Calculated properties

1. perfluorobutadiene adsorbate on clean Al(111), molecularly adsorbed at 0.91 per nm²: rev-vdW-DF2 (remark: at best metastable, as a reacted form is lower in r2SCAN+rVV10) shortest adsorbate–surface C–Al distance 2.10 Å
2. CH₃N(CH)CH₂ on Al-terminated NiAl(100): rev-vdW-DF2 shortest C-Al distance (adsorbate C, surface Al) 2.00 Å, shortest N-Al distance (adsorbate N, surface Al) 2.08 Å, longest C-N bond length in the adsorbate 1.52 Å
3. CH₃NCH₂/Al-terminated Al₃Ti(110) with an C precoverage of 11.4 nm⁻², lateral cell area: 1.4 nm²: rev-vdW-DF2 (remark: the surface itself rearranges; may include a further rebuilding of the surface) shortest C-Al distance (adsorbate C, surface Al) 2.02 Å, shortest N-Al distance (adsorbate N, surface Al) 1.90 Å, shortest N-Ti distance (adsorbate N, surface Ti) 2.30 Å, longest C-H bond length in the adsorbate 1.11 Å, longest C-N bond length in the adsorbate 1.50 Å
4. CH₂NCCH adsorbed on θ-CuAl₂(101) (Al/Cu-terminated): rev-vdW-DF2 shortest C-Al distance (adsorbate C, surface Al) 2.05 Å, shortest C-Cu distance (adsorbate C, surface Cu) 2.25 Å, shortest N-Al distance (adsorbate N, surface Al) 2.15 Å, longest C-H bond length in the adsorbate 1.10 Å, C–C bond distance in the adsorbate 1.32 Å, longest C-N bond length in the adsorbate 1.47 Å
5. CH₃NC(CH₂)N adsorbate on Al/Cu-terminated η2-CuAl(001) slab (axes b < c < a): rev-vdW-DF2 shortest C-Al distance (adsorbate C, surface Al) 2.09 Å, shortest N-Al distance (adsorbate N, surface Al) 1.84 Å, shortest N-Cu distance (adsorbate N, surface Cu) 2.01 Å, C–C bond distance in the adsorbate 1.46 Å, longest C-N bond length in the adsorbate 1.46 Å